Simulation summary

| Crystal | Case | Method | Remark | Result |
|---|---|---|---|---|
| Ru(0001) (clean surface) | reaction Ru(tmm)(CO)3 → C7H5O3Ru* + H* (by C-H scission; Ru(tmm)(CO)3 = tricarbonyl(trimethylenemethane)ruthenium) at a full inhibitor layer of butanethiol (bound by BuSH → C4H9S* + ½ H2; 5.7 per nm²), less one molecule per cell,, cell footprint 1.57 nm² | r2SCAN+rVV10 | an unconfirmed saddle | length of the reacting C–H bond in the transition-state structure 1.51 Å; length of the reacting H–Ru bond in the transition-state structure 1.62 Å; length of the reacting C–Ru bond in the transition-state structure 2.14 Å |
| W(110) (clean surface) | reaction MoCp2H2 → C10H11Mo* + H* (by C-H scission; MoCp2H2 = bis(cyclopentadienyl)dihydridomolybdenum) at a full inhibitor layer of acetic acid (bound by AcOH → C2H3O2* + ½ H2; 7.4 per nm²), less one molecule per cell,, cell footprint 1.48 nm² | r2SCAN+rVV10 | - | length of the reacting C–H bond in the transition-state structure 1.98 Å; length of the reacting H–W bond in the transition-state structure 2.00 Å; length of the reacting C–W bond in the transition-state structure 3.78 Å |